[r²SCAN] Na3Ba2B6O12F (P63/m): dE_g/dP = 70.8 meV/GPa, calculated V(dE_g/dV) = -3.89 eV, calculated dE_g^dir/d ln V = -3.94 eV, B = 55.0 GPa
[r2SCAN+U+rVV10] barium chromium tin fluoride BaCrSn2F8 (P-1): dE_g/dP = -94.1 meV/GPa, calculated V(dE_g/dV) = 3.71 eV, calculated dE_g^dir/d ln V = 3.57 eV, d ln μ/d ln V of the magnetic moment μ = -0.01, B = 39.5 GPa